First-principles data

1. an O dangling bond (backed by one Ge) near the interface of GeO2 on Ge(110), 1.6 Å into the amorphous GeO2 from interface 1: HISS (remark: one site in one model; shallow levels aren't counted; the defect moves or rebonds away from this site; a nearby site is lower; a lower state of another sort isn't counted; its rebonding leaves an atom further out short of a bond) energetically favored charge state with EF at the VBM of germanium 0.00 e, stable charge q with the Fermi energy at the bottom of the Ge conduction band -1 e